Simulation summary

Q: What does LDA give for Al₂Ca₂O₅ (Immm) (lattice fixed to that of Sr₂Al₂O₅)?
A: The CBM effective mass is 0.49 m_0.